First-principles data

4H-silicon carbide, complex of a B dopant on a C site and O at an interstitial site (B_C–O_i), 4H polytype, charge +2, spin 1/2, on the quasi-cubic site of C, about Cs symmetry, nucleus: C with 4 Si at 1.85 to 1.90 Å, 2.87 Å from the atom with the most spin, mean of 2 alike by r2SCAN on HSE06 geometries -> atomic spin population (Voronoi partitioning) 0.043 electrons
rutile SnO2 (P42/mnm), Al on Sn's site next to a vacancy of O, charge +2, spin 1/2, about Cs symmetry, nucleus: Sn with 6 O at 2.04 to 2.08 Å, 4.63 Å from the atom with the most spin by PBEsol on HSE06 geometries -> atomic spin population (Voronoi partitioning) -0.001 electrons
beta-silicon nitride, P dopant on a Si site (PSi), charge -2, spin 1/2, about C1 symmetry, nucleus: Si with 4 N at 1.72 to 1.75 Å, 2.59 Å from the atom with the most spin by hybrid DFT (HSE06) (remark: this charge is never the stable one) -> atomic spin population (Voronoi partitioning) 0.042 electrons, local s-channel spin population (PAW-sphere projection) 0.001 electrons, atomic p spin population ρp (PAW sphere) 0.004 electrons, integrated d spin density inside the atomic PAW sphere 0.011 electrons
diamond cubic silicon, complex of a substitutional Sn atom and N at an interstitial site (Sn_Si–N_i), charge 0, spin 1/2, about Cs symmetry, nucleus: Si with 1 N at 1.73 Å and 3 Si at 2.29 to 2.65 Å, with the most spin by hybrid DFT (HSE06) (remark: sensitive to the k-mesh) -> atomic spin population (Voronoi partitioning) 0.375 electrons, local s-channel spin population (PAW-sphere projection) 0.023 electrons, atomic p spin population ρp (PAW sphere) 0.130 electrons, integrated d spin density inside the atomic PAW sphere 0.002 electrons